Calculated properties

α-cristobalite SiO2(101) with a single-silanol density of 4.9 nm⁻², loss peak (mostly the O-H stretch of OH bonded to Hf and Si) in the infrared difference spectrum (after less before, reacting groups only, field normal to the surface, 20 cm-1 line width) of the step O-HfCl(OH)2* + H2O → O-Hf(OH)3* + HCl (earlier: HfCl4 binds at O-H and loses Cl as HCl, then H2O replaces the grafted group's Cl with OH, releasing HCl (twice)), computational cell 1.6 nm² in area by r2SCAN+rVV10 (remark: not checked against measurements; the product may have lower forms) -> IR int. loss (normalized per cell, height-matched single line) 5.5 km/mol
HfC [Fm-3m], Si-on-C substitution by r²SCAN -> q_Bader(Si) -1.33 e, μ(Si) 0 Bohr magnetons, V_rel 11.6 Å3, shortest silicon-hafnium distance 2.47 Å
GaN, H interstitial adjacent to a Fe-on-Ga substitution, total spin moment of 5 μB in the +1 charge state and 4 μB in the 0 charge state, with a metastable structure in the 0 charge state by DD-r2SCAN (remark: a lower electronic state was found; such values missed their lab check) -> photon energy of vertical emission on electron capture at charge +1, if radiative 0.90 eV, vertical optical ionization energy, electron to the conduction band, initial charge state 0 2.61 eV, vertical photoluminescence energy for hole capture at charge 0 1.08 eV, E_opt (vertical), hole photoionization to the valence band from charge +1 2.79 eV
amorphous indium-gallium oxide (2:1 In:Ga), O atom (neighbours Ga at 1.82 Å (which has 4 O), In at 2.15 Å (6 O), In at 2.16 Å (6 O), In at 2.56 Å (6 O)), pristine structure from quench run 5, 1 eV line broadening, absolute energy scale set by the measured peak of ZnO by r2SCAN with a full core hole (remark: not checked against measurements; a learned potential made the glass) -> peak absorption cross section at the oxygen K edge (1st peak out of 3) 1.09 Mb, maximum cross-section σ_max of O K-edge absorption peak 2 of 3 0.69 Mb, O K-edge XANES intensity at the top of peak 3 of 3 (as a cross section) 0.86 Mb
Si(100)-(2×1) with one OH–H pair on every dimer, OH all on the same side of the row, recoil ejection of Si from the surface, kick along the outward normal to Si, 4 Si-Si bonds to the surface, 3.26 Å below the highest atom, 1.18 nm² cell at 0 K by PBEsol on r2SCAN geometries (remark: the same calculation in r2SCAN missed its lab check on differences between elements' cohesive energies) -> E_removal (neutral Si to infinite separation, unrelaxed) 9.13 eV
aminated monoclinic HfO2(001) with surface densities of 3.8 bridging NH2/nm² and 3.8 bridging OH/nm², band of the rock of CH3 bonded to Si (the 3rd highest in wavenumber of 3 such; one mode per cell) at the reacting site after the step N-H* + SiMe3(NMe2) → N-SiMe3* + HNMe2, computational cell 1.1 nm² in area by GGA-PBEsol (remark: such values missed their lab check in r2SCAN+rVV10; the product may have lower forms) -> band position (harmonic approximation) 637 cm⁻¹
a single In adatom at an A step (with a square microfacet) of Hf(0001) by transition-state theory on PBEsol (remark: the same calculation in r2SCAN+rVV10 missed its lab check on barriers) -> edge-diffusion jump rate per path along the base of the step at 25 °C 1.1e+06 s⁻¹, edge-diffusion jump rate per path along the base of the step at 100 °C 2.2e+07 s⁻¹, edge-diffusion jump rate per path along the base of the step at 250 °C 6.4e+08 s⁻¹, edge-diffusion jump rate per path along the base of the step at 400 °C 4.1e+09 s⁻¹
Ru(10-11) with one Ru atom 0.3 Å below the surface replaced by As by RPBE on rescaled rev-vdW-DF2 geometries (remark: the same calculation in rev-vdW-DF2 missed its lab check on pure metals) -> ΔE for host + AsH3(g) → host with As in place of one Ru + 3/2 H2(g) + Ru(s) -1.58 eV, E_seg (vs. equivalent site 4.4 Å deep, negative when this site is preferred) -2.01 eV
wurtzite Al0.75Sc0.25N with Si on 6.25% of the cation sites and compensating vacancies on 2.08% of the cation sites, (0001) film at +3% biaxial strain, one quasi-random Al32Sc12Si3N48 cell, uniform polarization reversal through the layered hexagonal structure by LDA (remark: the same calculation in r2SCAN+rVV10 missed its lab check; real films switch at far lower fields) -> ideal coercive field from the steepest point of the switching energy profile, forward 10.5 MV/cm, Ec (intrinsic, max. path slope, backward) 10.6 MV/cm
Co adatom on freestanding 1T-PtSe2 (monolayer) with an isolated Pt vacancy by RPBE on r2SCAN+rVV10 geometries (remark: the same calculation in r2SCAN+rVV10 missed its lab check; the top is a crossing of two electronic states) -> energy at the top of the pass-through path measured from the adatom state on the pristine monolayer 0.02 eV
BaTiO3 [P4mm], tetragonal perovskite structure, in shear on (011) along [100], other stresses relaxed by RPBE (remark: in r2SCAN the structure is unstable, or nearly so, even before it's strained) -> τ_true at shear strain γ = 1.4% 0.24 GPa
a 5-atom Nb cluster on monolayer MoTe2, lowest form found, unreacted with the surface by GGA-PBEsol (remark: the same calculation in r2SCAN+rVV10 missed its lab check; rests on an intact structure that is metastable against reacting with the surface) -> Eb/n relative to isolated adatoms (positive = attractive) 2.54 eV, E_detach (one atom to an isolated adatom) 3.82 eV, energy cost of dividing into two surface-bound clusters with 3 and 2 atoms 4.57 eV
interstitial Rh in densified vitreous SiO2, charge: +1, configurational average over supercells by DD-PBE0 on r2SCAN geometries (remark: not checked against measurements; the glass is a bond-switching model) -> overall barrier to travel 10 Å from the most stable position 1.00 eV
decomposition of surface-bound RhF6 to surface-bound RhF5 and F on Rh(111) with 9.9 coadsorbed Si atoms per nm², slab area 1.01 × 10⁻¹⁴ cm² per cell by rev-vdW-DF2 (remark: this method missed its lab check on clean surfaces' barriers; further bonds break past the saddle) -> transition-state energy referenced to the vapor-phase reactant -7.34 eV, transition-state energy relative to that on the clean surface, both referenced to the gas phase -3.57 eV
InAl3P4 [P-43m], Ge-on-P substitution, ordered phase of the alloy by HSE (remark: not checked against measurements) -> photoluminescence linewidth at 300 K for recombination of a conduction-band electron with the defect in charge state 0 0.33 eV
Si–N bond cleavage in SiF3-NHCH3 (a cluster model of SiCN) by OH⁻ in aqueous solution, 3 extra explicit H2O, [etchant] = 1 M, associative pathway by DLPNO-CCSD(T)/CBS//B3LYP-D4 plus ωB97M-V/SMD solvation (remark: this method missed its lab check; the change with temperature is unreliable; ωB97M-V's Si-N barriers are far below those from measured etch rates) -> log10(k_Eyring/s⁻¹) per bond at 80 °C with 1 mol/L etchant 5.2
underdense amorphous InGaZnO4 of density 5.53 g/cm³, O atom (neighbours Zn at 1.89 Å (which has 4 O), Zn at 1.94 Å (4 O), In at 2.19 Å (6 O), In at 2.21 Å (5 O)), pristine structure from quench run 5, 1 eV line broadening, absolute energy scale set by the measured peak of ZnO by r2SCAN with a full core hole (remark: such values missed their lab check; a learned potential made the glass) -> O K-edge onset energy (σ = 0.25 Mb) 531.73 eV, intensity-weighted mean energy of the O K-edge absorption (528–548 eV) 538.64 eV, 1st peak energy in O K-XANES (of 3 peaks) 534.9 eV, O K-edge absorption peak energy (2nd of 3 peaks) 537.3 eV, O K-edge XANES peak position (peak 3 of 3) 541.2 eV
C dangling bond (backed by three Si, a C adatom over a second-layer C) with added SH near the interface of SiO2 on the polar faces of 4H-SiC, 0.4 Å into a-SiO2 from interface 1, SiO2/4H-SiC(0001) (Si face) by HISS (remark: one site in one model; the site was built around H, so may be tight; a lower structure may be missing; a nearby site is lower; a lower state of another sort isn't counted; its depth differs with its charge; not checked against measurements) -> binding energy (positive if bound) relative to a free SH radical, charge 0 before and after 2.36 eV, binding energy (positive if bound) relative to a free SH radical (Fermi level at the CBM of 4H-SiC) 2.36 eV
alpha-Al2O3 [R-3c], Rh interstitial, energetically preferred configuration in each charge state by r²SCAN (remark: not checked against measurements) -> relaxation volume at charge +1, Fermi level at the top of the valence band 17.3 Å3, relaxation volume ΔV_rel of the +1 charge state, Fermi energy at the conduction band edge 25.2 Å3
H2O2 on clean Cu2O(111), molecular adsorption, coverage 0.81 nm⁻² by ωB97M-V//r2SCAN+rVV10 (remark: at best metastable, as a reacted form is lower in r2SCAN+rVV10) -> adsorbate binding energy Eb (more negative = stronger binding) -1.29 eV
rutile TiO2 with 2 Sc for Ti and 1 O vacancy in 24 formula units, lowest arrangement found, stress-free, space group P1, the ideal rutile cell's axes a ≤ b by PBEsol on r2SCAN+rVV10 geometries (remark: not checked against measurements) -> mean Born dynamical charge of titanium in the a direction 5.87 e, avg. Ti Born effective charge (BEC, bb component) 5.85 e, mean cc component of the Born effective charge tensor of Ti 7.16 e, mean Born dynamical charge of scandium in the a direction 4.32 e, avg. Sc Born effective charge (BEC, bb component) 4.39 e, mean cc component of the Born effective charge tensor of Sc 5.11 e
InP [F-43m], P-site Si impurity at the Lomer edge dislocation with In core, Burgers vector 1/2⟨110⟩, line along ⟨110⟩, glide plane (001), core structure: 5/7 ring, one defect per 16.7 Å of line by r²SCAN (remark: the crystal between the cell's cores is strongly sheared) -> nearest-neighbor distance of Si at the dislocation core, charge state +1 2.62 Å, Löwdin charge on Si at the dislocation core in charge state +1 -0.24 e, distance of the lowest-energy site from the dislocation core centre, charge state +1 2.4 Å, percentage excess in Voronoi volume, in the pristine core, at its preferred site in charge state +1 22.1 %
dissociation of adsorbed AlH2(N(CH3)2) into adsorbed AlH(N(CH3)2) and an adsorbed H atom on the Al-terminated (10-11) surface of Ni2Al3 by rev-vdW-DF2 -> breaking Al-H bond distance at the TS 3.15 Å, TS imaginary mode frequency with a frozen slab (absolute value) 233 cm⁻¹, change in forward activation energy on including zero-point energy -0.06 eV
a-InGaZnO (In:Ga:Zn = 1:2:1), Zn atom (bonded to 5 O; 2.87 Å from the defect) at an O vacancy holding two H (charge +2; as one H on metal and a hydroxyl; the missing O was bonded to 2 Ga and 1 Zn; nearest metals Ga at 1.6 Å, Zn at 2.7 Å, Ga at 2.8 Å, Ga at 2.8 Å and Ga at 3.1 Å) by HSE06 on r2SCAN geometries (remark: such values missed their lab check; a learned potential made the glass) -> ⁶⁷Zn quadrupolar coupling constant C_Q -27.6 MHz
aqueous cleavage of the Si-O bond of SiF-O at a corner of the cage Si4O6, whose other corners bear H (a cluster model of SiO2) by F⁻, 3 extra explicit H2O, [etchant] = 1 M, associative pathway by LC-ωPBE-D3(BJ)/SMD//B3LYP-D4 (remark: this method missed its lab check) -> ΔG‡(25 °C, largest rise from reactants or any earlier minimum) 40.0 kJ mol⁻¹, log10(k_Eyring/s⁻¹) per bond at 25 °C with 1 mol/L etchant 5.8
a-InGaZnO (In:Ga:Zn = 2:1:1), O atom (bonded to 1 In and 3 Zn; to 1 In and 4 Zn without the defect; 3.17 Å from the defect) at an O vacancy holding one H (charge -1; as H on metal; the missing O was bonded to 2 In and 1 Ga; nearest metals In at 2.0 Å, In at 2.1 Å, Ga at 2.1 Å, Zn at 2.7 Å and Zn at 3.2 Å) by HSE06 on r2SCAN geometries (remark: such values missed their lab check; a learned potential made the glass; it may ionize in a larger cell; metals trap two of the electrons, and in HSE06 such forms are almost never as stable as charge +1) -> ¹⁷O quadrupole coupling constant (C_Q) 1.72 MHz
single Hf adatom at a type-A step edge (square microfacet) of Ti(0001) by r2SCAN+rVV10 (remark: this method missed its lab check on metal adatoms) -> adsorption energy at the base of the step, with respect to an isolated atom (negative means binding) -6.180 eV
a-InGaZnO (In:Ga:Zn = 3:1:1), O atom (bonded to 3 In and 1 Zn; 2.70 Å from the defect) at an O vacancy holding one H (charge -1; as H on metal; the missing O was bonded to 4 In; nearest metals In at 2.1 Å, In at 2.1 Å, In at 2.5 Å, In at 2.6 Å and In at 2.8 Å) by r²SCAN (remark: such values missed their lab check; a learned potential made the glass; it may ionize in a larger cell; metals trap two of the electrons, and in HSE06 such forms are almost never as stable as charge +1) -> ¹⁷O quadrupole coupling constant (C_Q) 2.32 MHz, quadrupolar asymmetry parameter ηQ 0.28
amorphous gallium-zinc oxide (1:5 Ga:Zn), O atom (bonded to 1 Ga and 2 Zn; 3.34 Å from the defect) at an O vacancy holding one H (charge -1; as H on metal; the missing O was bonded to 1 Ga and 3 Zn; nearest metals Zn at 1.6 Å, Zn at 2.2 Å, Zn at 2.2 Å, Ga at 2.3 Å and Zn at 3.3 Å) by r²SCAN (remark: not checked against measurements; a learned potential made the glass; it may ionize in a larger cell; metals trap two of the electrons, and in HSE06 such forms are almost never as stable as charge +1; without the cell's charged background, about 0.2 eV higher per unit of positive charge; with the core hole its sign may differ) -> O 1s binding energy shift in the initial-state approximation, relative to the O mean in the pristine film -0.62 eV, defect-induced initial-state shift in the O 1s binding energy of the same atom -0.12 eV
decomposition of surface-bound MoOF4 to surface-bound MoF4 and O on Mo(110) with 10.7 coadsorbed Si atoms per nm², slab area 1.12 × 10⁻¹⁴ cm² per cell by r2SCAN+rVV10//rev-vdW-DF2 (remark: the same calculation in rev-vdW-DF2 missed its lab check on clean surfaces' barriers; the path may rise further; only an estimate, as no saddle converged; further bonds break past the saddle) -> transition-state energy relative to the adsorbed reactant 0.30 eV, transition-state energy referenced to the vapor-phase reactant -0.91 eV
one S atom on free-standing monolayer h-BN with a single B vacancy by transition-state theory on RPBE-D3(0) on r2SCAN+rVV10 geometries (remark: not checked against measurements; only between two bound sites, not for getting free; leaving the opening costs more; rough, by a factor of ten or more; no tunnelling) -> log₁₀(k/s⁻¹) for through-sheet barrier crossing from the landing site at 25 °C -31.5, log₁₀(k/s⁻¹) for through-sheet barrier crossing from the landing site at 400 °C -6.8
the reaction cyclo[CH2CH2CHCHCH]* → CpH* + H* on Ir(100) by rev-vdW-DF2 (remark: this method missed its lab check) -> transition-state energy relative to the adsorbed reactant 0.12 eV